Calculated properties

Compound; Symmetry; Case; Method; Remark; Work function [eV]
(101)-oriented Rh5 W4 Zn1 surface; P4/mmm, tetragonal; 10.9 Å slab; r2SCAN+SOC; -; 4.3
(100)-oriented Al2 Ni3 surface; Fdd2, orthorhombic; 8.4 Å slab; DFT (LDA); -; 5.0
(100)-oriented Ga1 Pd2 Sr2 surface; Immm, orthorhombic; 8.6 Å slab; LDA+SOC; -; 3.0
C1 Co4 Fe2 Ge2; -; (101)-cut slab, film thickness ~12 Å, {111}-oriented with respect to the parent cubic axes, Rh in place of the outermost Co; hybrid DFT (HSE06); doubtful; 4.6
Pd3Ag4; Immm; (010) surface, 9.9 Å film; hybrid DFT (HSE06); -; 4.6
(001)-oriented C2 N1 Ti8 surface; C2/m, monoclinic; 4.5 Å slab; DFT (r2SCAN); -; 4.2
(110)-oriented Cu1 Ga1 Hf2 surface; Fm-3m, cubic; 6.9 Å slab; DFT (r2SCAN); -; 4.3
(010)-oriented Al3 Ir1 surface; Cmcm, orthorhombic; 9.5 Å slab; v2-sregTM; -; 4.5
(101)-oriented Ge1 La2 Pd2 surface; P4/mbm, tetragonal; 10.6 Å slab; rev-vdW-DF2; -; 3.3
(10-10)-oriented Ga1 Ge2 Hf3 Ir3 surface; P-62m, hexagonal; 11.3 Å slab; DFT (r2SCAN); -; 4.1
Nb2Ni2GeSi; Pmc21; (010) surface, 14.2 Å film; vdW-DF-cx; -; 4.0
Hf2NbC3; P-3m1; (10-10) surface, 11.1 Å film; DFT (PBEsol); -; 3.7
Hf2 Te6 Ti1; -; 2D sheet; HSEsol; doubtful; 4.9
(001)-oriented Ge1 Ti2 surface; I4/mmm, tetragonal; 7.1 Å slab; DFT (r2SCAN); -; 3.5
Ir1 La1 Sn3; -; (100)-cut slab, ~10 Å thick, indexed on the ordered crystal's axes, outermost Sn replaced by Al; HSE12; -; 4.0
(100)-oriented Al1 V5 surface; Cmmm, orthorhombic; 8.6 Å slab; BEEF-vdW; -; 5.0